Crystal; Case; Method; Remark; TS energy referenced to the separated reactants, neutral site and gas-phase HCl [eV]
a regular Si-Si bond near the interface of Si4O5N2 on Si(001); 1.0 Å into the Si from interface 1, total charge 0, reaction: among the atoms of Si-Si + HCl, a step that breaks Si-Si and Cl-H and forms Si-H, Si-Cl and Si-H; HISS; "one path at one site in one model; a more direct path may be much lower; not checked against measurements"; 1.26